Calculated properties

## YI (P-3m1)
r2SCAN+D3(BJ) results
lowest optical-branch frequency at the BZ center (negative for an imaginary mode): 27.22 1/cm

## ScGaAl2N4 (Pm)
PET-MAD-S 1.6 (machine-learned potential) results
Hill shear modulus: 88.79 GPa
Hill Young's modulus E<sub>H</sub>: 229.1 GPa
Poisson's ratio ν<sub>H</sub> in the Hill approximation: 0.290
aggregate compressional wave velocity V<sub>P</sub>: 8.648 km s⁻¹
aggregate shear-wave velocity V<sub>S</sub>: 4.702 km s⁻¹
elastic-constant Debye temperature T<sub>D</sub>: 689.7 K